Relaxed structures from a DFT study of a Si dangling bond (backed by two Si and one O) near the interface of HfO2 on Si(001)

They can include metastable forms and reference structures, such as a clean host or a free molecule. Learned potentials proposed many of the starting structures, and made any amorphous part.

A reaction's end (H4Hf39O90Si104), relaxed in r2SCAN:
237
Lattice="10.8885 0 0 0 10.8885 0 -0.3885 -0.5417 31.6355" pbc="T T T"
O 1.334 9.367 0.128
O 1.214 4.18 0.241
Si 7.642 8.383 0.379
Si 0.161 10.492 0.396
Si 5.355 10.702 0.401
Si 2.405 3.084 0.559
Si 10.875 5.202 0.64
Si 7.446 3.188 0.724
Si 5.835 4.986 0.709
Si 2.389 8.237 0.684
Si 1.228 1.331 1.683
Si 9.323 9.496 1.689
Si 6.528 1.344 1.821
Si 9.309 4.042 1.917
Si 3.977 4.132 1.925
Si 6.692 6.808 1.891
Si 3.926 9.518 1.874
Si 1.135 6.767 1.965
Si 8.012 0.003 3.109
Si 2.556 0.041 3.179
Si 10.728 2.628 3.155
Si 5.287 8.149 3.231
Si 10.63 8.177 3.205
Si 5.223 2.679 3.277
Si 2.589 5.471 3.275
Si 8.057 5.492 3.292
Si 9.354 1.33 4.549
Si 1.196 4.045 4.543
Si 6.668 9.543 4.538
Si 1.16 9.552 4.527
Si 3.878 1.347 4.634
Si 6.633 4.089 4.577
Si 3.913 6.836 4.631
Si 9.383 6.832 4.662
Si 5.297 -0.005 5.934
Si 10.707 -0.003 5.937
Si 8.012 2.724 5.917
Si 10.764 5.435 5.944
Si 2.525 8.205 5.935
Si 2.534 2.729 5.97
Si 5.276 5.449 5.963
Si 7.994 8.2 5.962
Si 1.17 1.367 7.312
Si 6.649 1.374 7.305
Si 3.909 4.094 7.335
Si 9.373 4.088 7.287
Si 1.209 6.815 7.326
Si 6.639 6.829 7.312
Si 3.914 9.541 7.295
Si 9.359 9.542 7.336
Si 8.022 5.466 8.644
Si 2.562 0.022 8.653
Si 8.001 0.025 8.695
Si 5.293 2.737 8.685
Si 10.72 2.745 8.672
Si 2.563 5.466 8.711
Si 5.264 8.181 8.668
Si 10.721 8.172 8.69
Si 3.904 1.379 10.037
Si 9.367 1.405 10.049
Si 6.669 4.131 10.026
Si 1.216 9.55 10.027
Si 6.608 9.55 10.043
Si 1.182 4.098 10.065
Si 3.945 6.824 10.069
Si 9.357 6.805 10.054
Si -0.126 0.048 11.379
Si 5.257 0.037 11.418
Si 2.567 2.745 11.418
Si 8.03 2.798 11.404
Si 5.316 5.46 11.431
Si 10.713 5.453 11.446
Si 2.579 8.201 11.403
Si 7.949 8.151 11.385
Si 9.337 9.559 12.627
Si 6.614 1.47 12.712
Si 1.207 1.407 12.81
Si 3.976 4.064 12.782
Si 1.256 6.807 12.755
Si 3.91 9.551 12.813
Si 9.366 4.114 12.866
Si 6.649 6.798 12.857
Si 8.067 0.154 13.928
Si 10.698 8.205 13.958
Si 2.667 5.455 14.139
Si 2.56 0.046 14.19
Si -0.155 2.718 14.222
Si 5.36 2.802 14.231
Si 5.242 8.174 14.195
Si 7.935 5.392 14.284
Si 6.691 9.704 15.246
Si 9.462 6.816 15.398
Si 1.096 9.537 15.411
Si 9.08 1.584 15.471
Si 1.299 4.127 15.546
Si 3.979 1.38 15.577
Si 3.895 6.831 15.677
Si 6.672 4.026 15.793
Si 10.31 -0.073 16.436
Si 8.177 8.428 16.446
Si 1.939 7.741 16.644
Si 0.347 5.948 16.704
Si 5.46 0.03 16.857
Si 2.942 3.035 16.915
Si 5.143 5.291 17.062
O 9.246 9.596 17.172
O 4.017 4.121 17.643
O 7.24 7.803 17.59
O 6.352 1.116 17.74
H 8.328 3.019 17.925
O 10.632 0.545 17.98
O 4.817 9.838 17.996
H 2.092 8.172 18.057
O 0.039 5.504 18.254
O 2.494 2.32 18.374
Si 7.185 2.304 18.468
O 5.742 5.925 18.501
Hf 5.892 8.091 18.994
Hf 9.186 10.338 19.144
Hf 0.98 1.434 19.403
O 6.131 3.181 19.412
O 7.324 9.693 19.358
O 8.034 1.267 19.595
O 3.791 7.816 19.586
O 1.574 10.313 19.569
Hf 3.547 9.927 19.715
O 10.62 2.908 19.83
O 8.649 6.253 19.843
Hf 10.165 4.913 19.939
O 4.484 0.943 20.065
Hf 3.991 3.1 20.082
O 9.953 8.814 20.146
Hf 6.856 5.132 20.304
O 2.514 4.44 20.432
O 8.476 3.86 20.588
Hf 6.39 0.293 20.749
O 10.329 0.436 20.722
O 6.599 7.264 20.689
O 5.26 9.454 20.746
O 4.853 4.955 20.896
O 2.129 1.907 21.031
Hf 3.25 6.489 21.055
Hf 8.498 7.804 21.238
Hf 9.184 2.106 21.358
O 0.436 5.269 21.514
O 1.466 7.654 21.527
Hf 0.749 9.568 21.454
O 2.815 10.063 21.662
O 7.586 9.836 21.868
O 7.256 1.761 21.966
O 4.168 2.815 22.137
Hf 1.673 3.718 22.235
O 4.409 7.398 22.32
O 6.884 5.082 22.367
O 9.176 6.262 22.406
O -0.252 2.808 22.575
O 5.307 0.266 22.653
Hf 3.324 0.85 22.652
O 10.057 8.636 22.692
Hf 5.649 8.855 22.793
O 3.032 5.289 22.878
Hf 0.203 6.708 23.012
Hf 5.079 4.498 23.128
O 7.446 7.908 23.263
O 0.847 10.462 23.329
O 9.114 0.789 23.416
O 2.044 2.142 23.598
Hf 8.6 9.732 23.755
Hf 6.822 1.423 23.972
O 0.879 4.975 24.04
Hf 7.849 5.943 24.026
Hf 0.203 1.41 24.082
O 6.206 3.245 24.156
O 1.666 7.644 24.313
O 3.275 -0.287 24.423
O 5.749 5.939 24.511
O 6.715 10.286 24.476
O 4.93 8.538 24.72
O 9.954 6.617 24.82
Hf 2.662 5.884 24.927
O 3.733 4.134 25.075
O 8.577 4.375 25.188
Hf 1.656 9.526 25.235
O 5.11 1.371 25.454
O 0.279 2.805 25.517
O 7.957 1.454 25.748
O 8.94 9.575 25.687
O 0.761 0.37 25.796
Hf 10.541 4.747 25.758
O 7.669 7.01 25.828
Hf 4.797 10.283 25.817
Hf 5.688 7.223 26.106
Hf 4.335 2.9 26.474
O 1.447 5.587 26.517
O 3.676 6.776 26.455
Hf 9.444 7.717 26.573
O 0.382 8.641 26.703
O 3.089 9.472 26.735
Hf 7.801 3.225 26.812
O 5.934 4.084 26.854
O 6.214 9.16 27
Hf 8.012 -0.173 27.29
O 9.784 3.332 27.325
Hf 0.476 1.783 27.363
O 2.479 2.66 27.379
O 9.917 5.939 27.485
O 9.825 0.446 27.844
O 4.513 0.351 27.858
O 7.133 1.66 28.026
Hf 2.346 6.63 28.098
O 6.125 6.682 28.092
O 8.914 8.853 28.195
O 1.443 0.186 28.537
O 7.835 4.289 28.703
O 3.674 5.241 28.659
Hf -0.059 9.688 28.707
O 4.741 2.912 28.771
Hf 3.147 9.907 28.752
Hf 5.858 4.83 28.862
Hf 10.067 4.581 29.016
O 1.664 8.44 28.964
O 6.933 -0.496 29.143
O 0.502 2.94 29.103
Hf 2.467 3.603 29.194
O 1.192 5.344 29.156
O 4.379 8.403 29.188
Hf 6.365 8.432 29.179
Hf 5.652 1.129 29.267
O 7.5 7.347 30.485
O 10.21 10.243 30.502
O 4.433 -0.068 30.586
O 2.778 2.412 30.753
O 5.395 4.864 30.772
H 7.245 2.307 30.869
O 9.777 5.114 30.892
H 2.655 7.014 31.163
O 6.079 9.005 31.534
